Computed values

freestanding (211)-oriented antipolar Pbca Hf0.5Zr0.5O2 thin film with a thickness of 5 cation layers, indexed using lattice parameters 10.0, 5.2 and 5.1 Å, Hf planes alternating with Zr planes, 4 O-to-NH exchange(s) per 90 Å² on each of the two surfaces; r²SCAN+rVV10 (remark: not checked against measurements; sensitive to the arrangement of H); cation layer 1–2 spacing change vs. bulk (layer 1 on the higher-E_vac side): -0.4 %; cation layer 2–3 spacing change vs. bulk (layer 1 on the higher-E_vac side): 0.2 %; cation layer 3–4 spacing change vs. bulk (layer 1 on the higher-E_vac side): 0.2 %; cation layer 4–5 spacing change vs. bulk (layer 1 on the higher-E_vac side): -0.3 %